- hafnium chromium nitride (Hf4CrN5) [R-3m]: BEEF-vdW magnetization M 0.20 μB/atom